Simulation summary

Compound & Symmetry & System & Functional & Volume [Å³/atom] \\
\hline
Ru4Ge3Sn & R3 & (0001) plane strained biaxially by +0.8% & GGA-PBE & 16 \\
CdGeSb2Te5 & P3m1 & (0001) plane strained biaxially by -1.5% & rev-vdW-DF2 & 30 \\
ScAlN2 (scandium aluminum nitride) & R-3m & - & SevenNet-0 (machine-learned potential) & 10 \\
rock-salt magnesium selenide & Fm-3m & - & CHGNet 0.3.0 (machine-learned potential) & 21 \\